{"compound": "CHCHCCH* → C2H2* + CHC* on Mo(110)", "method": "rev-vdW-DF2", "remark": "not checked against measurements", "reaction energy E_rxn, non-interacting separate adsorbates [eV]": -0.95}
{"compound": "elementary step cyclo[CCCH2CH2CCHCHCH2]* + O* -> cyclo[CCCH2CHCCHCHCH2]* + OH* on the Rh(211) surface", "method": "RPBE//rev-vdW-DF2", "remark": "not checked against measurements", "reaction energy E_rxn, non-interacting separate adsorbates [eV]": -0.15}
{"compound": "clean m-ZrO2(-111)", "system": "ligand transfer O* + Hhfac → O-H* + hfac*, which hands hfac to a top Zr atom (originally bonded to 6 O), 1.33 nm² slab cell", "method": "HSE06-D3(BJ)//r2SCAN+rVV10", "remark": "not checked against measurements", "energy change from the separated reactants to the product [eV]": -2.47, "reaction energy (from the separated reactants to the product, in the surface's lowest form found) [eV]": -2.89}
{"compound": "elementary step TaBr5* + * → TaBr4* + Br* on TaSi2(10-12) with Si termination", "method": "RPBE//rev-vdW-DF2", "remark": "this method puts whole depositions too far uphill", "reaction energy E_rxn, non-interacting separate adsorbates [eV]": -0.85}
{"compound": "bare CoSi2(111), ending in a Si-Co-Si trilayer", "system": "reaction SiMe3(NMe2) → C5H14NSi* + H* (by C-H scission; SiMe3(NMe2) = (dimethylamino)trimethylsilane), 1.10 nm² cell", "method": "optB88-vdW//r2SCAN+rVV10", "remark": "not checked against measurements", "reaction energy from the separated reactants to the adsorbed products [eV]": -0.85}
{"compound": "NH3* → NH2* + H* on Ru(10-15) precovered with 8.9 O/nm²", "system": "slab cell with a surface area of 1.35 nm²", "method": "r2SCAN+rVV10//rev-vdW-DF2", "remark": "not checked against measurements; the layer rearranges into a higher form than its reference, and a lower one may exist; the search may have missed a lower arrangement of the layer", "reaction energy E_rxn, non-interacting separate adsorbates [eV]": 0.84}
{"compound": "reaction cyclo[CH(SiH)CHCHCHCH]* → cyclo[CH(Si)CHCHCHCH]* + H* on Ni/Si-terminated NiSi(010) (axes b < a < c)", "method": "RPBE//rev-vdW-DF2", "remark": "not checked against measurements", "reaction energy E_rxn, non-interacting separate adsorbates [eV]": 0.35}
{"compound": "the reaction Ir(chd)* + O* → Ir* + cyclo[CH(O)CHCH2CH2CHCH]* on Ir(111)", "system": "chd: 1,3-cyclohexadiene", "method": "rev-vdW-DF2", "remark": "this method puts whole depositions too far uphill", "reaction energy E_rxn, non-interacting separate adsorbates [eV]": 1.05}
{"compound": "clean (110) surface of tungsten", "system": "reaction C4H7O* + H2O → butanal + OH* at a full inhibitor layer of butanal (bound by butanal → C4H7O* + ½ H2; 4.0 per nm²), in-plane cell area 1.48 nm²", "method": "optB88-vdW//r2SCAN+rVV10", "remark": "r2SCAN+rVV10 missed its lab check on layers' densities and losses", "reaction energy from the separated reactants to the adsorbed products [eV]": -0.36}
{"compound": "the reaction Mo(NH2)(CO)2* → Mo(NH2)(CO)* + CO* on Mo/N-terminated β-Mo2N(001)", "method": "optB88-vdW//rev-vdW-DF2", "remark": "this method puts whole depositions too far uphill; the surface itself rearranges", "reaction energy E_rxn, non-interacting separate adsorbates [eV]": 0.43}
{"compound": "dissociation of CCC* into C2* and C* on Ni-terminated δ-Ni2Si(100) (lattice parameters b < a < c)", "method": "r2SCAN+rVV10//rev-vdW-DF2", "remark": "not checked against measurements", "reaction energy E_rxn, non-interacting separate adsorbates [eV]": -0.13}
{"compound": "Ru(0001) surface covered by disordered RuO2 with 3.8 OH/nm² (Ru native-oxide model)", "system": "reaction pyridine → C5H4N* + H* (by C-H scission), in-plane cell area 1.57 nm²", "method": "r2SCAN+rVV10", "remark": "not checked against measurements; one patch of a glass that a learned potential made", "reaction energy from the separated reactants to the adsorbed products [eV]": -0.55}
{"compound": "model of the native oxide film on cobalt, wurtzite CoO(0001) with bridging OH at a surface density of 5.7 nm⁻²", "system": "reaction O-H* + HfCl4 → O-HfCl3* + HCl at a full inhibitor layer of acetic acid (bound by AcOH + OH* → C2H3O2* + H2O; 5.7 per nm²), less one molecule per cell,, in-plane cell area 1.40 nm²", "method": "optB88-vdW//r2SCAN+rVV10", "remark": "not checked against measurements; this method nearly closes the oxide's gap", "ΔE, separated reactants → separated products [eV]": -0.53}
{"compound": "H-terminated Si(100)-(2×1), one H per dimer atom", "system": "etch step (*Ge)2(*GeH)SiH + H2O2(g) → (*Ge)2SiH(OH) + *GeH(OH) (H2O2 breaking the Si-Ge dimer bond; Ge in place of three of the site's Si neighbours), 1.18 nm² slab cell", "method": "rev-vdW-DF2//r2SCAN+rVV10", "remark": "not checked against measurements", "energy change from the separated reactants to the product [eV]": -4.37}
{"compound": "splitting of Ti(CH3)(NH3)Cl3* into Ti(NH3)Cl3* + CH3* on the mixed nitrogen/titanium-terminated TiN(100) surface", "method": "rev-vdW-DF2", "remark": "this method puts whole depositions too far uphill", "reaction energy E_rxn, non-interacting separate adsorbates [eV]": 0.70}
{"compound": "AlN(10-10) passivated with NH2 on Al and H on N, one on each top-layer atom", "system": "reaction N-H* + HfCl4 → N-HfCl3* + HCl (first ligand exchange), in-plane supercell area 0.93 nm²", "method": "rev-vdW-DF2//r2SCAN+rVV10", "remark": "not checked against measurements; other bonds change too", "energy of reaction between isolated reactants and isolated products [eV]": -0.29, "product-complex energy relative to the separated reactants (products adsorbed, not yet desorbed) [eV]": -1.43, "desorption energy E_des (gaseous product) [eV]": 1.14}